- tetragonal Cu-Mg compound CuMg₅ (P4/mmm): BEEF-vdW formation energy -0.03 eV/atom
- Zr3VO (Cmcm), spins alternating (001) planes: HSE06 theoretical band gap 0.00 eV